Simulation summary

[r2SCAN] largely disordered Sr on an a-Al2O3 substrate, with 7 interfacial O atoms per nm² (remark: a learned potential made the glass): work function of the separated electrode = 2.715 eV
[r2SCAN] film of TiAl on CdSe(10-10): areal energy density of the interface = 0.18 J/m2
[dielectric-dependent PBE0] amorphous Al0.6Nb0.4O1.9 on 4H-SiC (remark: a learned potential made the glass): computed Eg,ins = 6.285 eV
[r2SCAN+rVV10 with HSE06 band edges] tetragonal Nb3Si2(110) on a cubic Ca3BiN(110) substrate (remark: this method failed a lab check: a barrier's change between two metals on one substrate): electron Schottky barrier = 0.58 eV
[r2SCAN+rVV10] monoclinic Zn2V2O7(110) with a trigonal Ag2F(01-11) overlayer: minimum interfacial distance = 2.02 angstrom, interfacial dipole = -0.79 eV
[r2SCAN+rVV10] orthorhombic LaLuO3(001) with a cubic PdAs2(110) overlayer (remark: this method failed a lab check: work of separation): work of separation = 1.21 J/m2
[r2SCAN] film of ZrRu2 on GaN(000-1): areal energy density of the interface = 0.99 J/m2
[r2SCAN+rVV10] rhombohedral Sr3V2O8(0001) with a rhombohedral B6O(0001) overlayer: work of separation = 2.16 J/m2, minimum interfacial distance = 1.39 angstrom, interfacial dipole = 3.28 eV
[r2SCAN+rVV10] I-42d ZnSiAs2(110) on P21/c LaTaO4(100): work of separation = 1.01 J/m2, minimum interfacial distance = 1.71 angstrom, interfacial dipole = 2.04 eV
[r2SCAN] film of TiN on ZnSe(110): areal energy density of the interface = 1.29 J/m2
[r2SCAN] crystalline Au3Ta on an a-ZrO2 substrate, with 2 interfacial O atoms per nm² (remark: a learned potential made the glass; this method failed its lab check): effective metal work function = 4.390 eV
[r2SCAN] TiAl on Cd2SeTe(110): areal energy density of the interface = 0.56 J/m2